First-principles data

| crystal | case | functional | remark | binding energy (positive if bound) relative to a free H atom and a free OH radical (charge 0 before and after) [eV] | binding energy (positive if bound) relative to a free H atom and a free OH radical (Fermi level at the CBM of amorphous InGaZnO4) [eV] |
|---|---|---|---|---|---|
| O vacancy with added H and OH near the interface of amorphous SiO2 on amorphous InGaZnO4 (model 2) | at a depth of 1.7 Å in amorphous SiO2 from interface 1 | HISS | one site in one model; a lower structure may be missing; not checked against measurements | 8.32 | 8.32 |